gaseous OEt, name: ethoxyl radical by binary-encounter-Bethe (BEB) theory on Hartree-Fock orbitals with an ωB97M-V threshold (remark: not checked against measurements; a structure keeps a stray imaginary mode) → total electron-impact ionization cross section at 12 eV 0.0712 Å², total electron-impact ionization cross section at 15 eV 0.373 Å², total electron-impact ionization cross section at 20 eV 1.58 Å², total electron-impact ionization cross section at 30 eV 3.76 Å², total electron-impact ionization cross section at 50 eV 5.83 Å², total electron-impact ionization cross section at 70 eV 6.44 Å²
hydroxylated rutile SnO2(110) with 4.7 terminal OH and 4.7 bridging OH per nm², reaction O-H* + ZnCl2 → O-ZnCl* + HCl (first ligand exchange), 1.29 nm² surface cell by RPBE//r2SCAN+rVV10 (remark: r2SCAN+rVV10 missed its lab check on barriers; a higher saddle may lie on the way; sensitive to the slab's thickness) → forward reaction barrier from the adsorbed state 1.21 eV, ΔE‡ measured from the infinitely separated reactants 0.82 eV, reverse activation energy from the adsorbed products 0.24 eV, overall kinetic barrier for reaction and desorption (largest cumulative climb between any state and a later one) 1.21 eV